Compound	Space group	System	Functional	Remark	Solution energy at the highest saddle point, relative to bulk Mg [eV]
MoSi2	I4/mmm	Mg migration by the interstitial mechanism	RPBE on r²SCAN geometries	not checked against measurements; may not be converged with the cell's size	7.53